| formula | space group | method | remark | E_f [eV atom⁻¹] |
|---|---|---|---|---|
| BiSbSe3 | Pmn21 | HSE06+D3(BJ) | doubtful: it includes the strain energy of another functional's geometry | -0.33 |
| SrPdZnSn2 | P4/nmm | r2SCAN | - | -0.60 |
| NbLaSi3 | P63/mmc | PBEsol | - | -0.70 |
| SnNiSb2 | P3m1 | r2SCAN | doubtful: it includes the strain energy of another functional's geometry | 0.11 |